Calculated properties

Calculations on TiSi (Cmcm) with linear response in PBEsol yield an electron-phonon coupling strength of 0.14.

Calculations on Na₂AuPb (F4̄3m) with linear response in PBEsol yield an electron-phonon coupling strength of 0.47.

Calculations on Mg₂IrH₆ (Fm3̄m) with linear response in r2SCAN yield an electron-phonon coupling strength of 2.50.

Calculations on DyIr₃B₂ (P6/mmm) with linear response in PBEsol yield an electron-phonon coupling strength of 0.87.

With linear response in PBEsol, we obtain for Ti₂TaRe (I4/mmm) an electron-phonon coupling strength of 0.76.

Calculations on HgSb2 (P-3m1) with linear response in PBEsol yield an electron-phonon coupling strength of 0.71.

Calculations on LiZn₂Al (Pmmn) with linear response in PBEsol yield an electron-phonon coupling strength of 0.25.

Calculations on Ra5Ba (Cmmm) with linear response in PBEsol yield an electron-phonon coupling strength of 0.26.

With linear response in PBEsol, we obtain for Ba₂Mg (I4/mmm) an electron-phonon coupling strength of 0.43.

With linear response in PBEsol, we obtain for LuMo₂Ga₄ (I4/mmm) an electron-phonon coupling strength of 0.41.

With linear response in r2SCAN, we obtain for Zr₂Nb₃Se (P4/nmm) an electron-phonon coupling strength of 1.23.

With linear response in PBEsol, we obtain for CaRu2P2 (I4/mmm) an electron-phonon coupling strength of 0.25.

Calculations on Li₂Ge (P3̄m1) with linear response in PBEsol yield an electron-phonon coupling strength of 0.49.

Calculations on LaMg2Al (F-43m) with linear response in PBEsol yield an electron-phonon coupling strength of 0.22.

With linear response in PBEsol, we obtain for LiCaCeIr₃ (R3m) an electron-phonon coupling strength of 0.63.

With linear response in r2SCAN, we obtain for Ti3ON2 (Immm) an electron-phonon coupling strength of 1.04.

Calculations on KIrAs (P4/nmm) with linear response in PBEsol yield an electron-phonon coupling strength of 0.44.

With linear response in PBEsol, we obtain for V₃Re₃OsSi (R3̄m) an electron-phonon coupling strength of 0.26.

Calculations on Cs₂AgPbBr₂Cl₄ (I4/mmm) with linear response in r2SCAN yield an electron-phonon coupling strength of 0.42.

Calculations on B2 YTl with linear response in PBEsol yield an electron-phonon coupling strength of 0.30.

With linear response in PBEsol, we obtain for β-molybdenum diboride an electron-phonon coupling strength of 0.37.

With linear response in PBEsol, we obtain for LaPdSn (P-62m) an electron-phonon coupling strength of 0.16.

With linear response in PBEsol, we obtain for TiNb₄MoSn₂ (P4̄m2) an electron-phonon coupling strength of 1.52.

With linear response in PBEsol, we obtain for hafnium silicon telluride (HfSiTe) (P4/nmm) an electron-phonon coupling strength of 0.17.

Calculations on PtCuBe (Cmcm) with linear response in r2SCAN yield an electron-phonon coupling strength of 0.32.

With linear response in PBEsol, we obtain for RhZnSb (F4̄3m) an electron-phonon coupling strength of 0.92.

With linear response in PBEsol, we obtain for ScTiCN (R3m) an electron-phonon coupling strength of 0.24.

Calculations on TlPbSnTe₃ (P3m1) with linear response in PBEsol yield an electron-phonon coupling strength of 0.94.

Calculations on Sc2TaMoC4 (R-3m) with linear response in PBEsol yield an electron-phonon coupling strength of 0.88.